{"compound": "Re2Se3Te", "space_group": "P3m1", "method": "r2SCAN meta-GGA", "net moment [μB per atom]": 0.12}
{"compound": "VWS3Te", "space_group": "P3m1, No. 156", "system": "lattice parameters set to TaWS3Te values", "method": "r2SCAN meta-GGA", "net moment [μB per atom]": 0.19}
{"compound": "MnFe2PdB2 (manganese iron palladium boride)", "space_group": "Cmm2, No. 35", "method": "DFT (PBEsol)", "net moment [μB per atom]": 0.83}
{"compound": "InScMn2O6 (indium scandium manganese oxide)", "space_group": "P-3m1, No. 164", "system": "(0001)-plane biaxial strain: -2.4%", "method": "DFT-LDA", "net moment [μB per atom]": 0.74}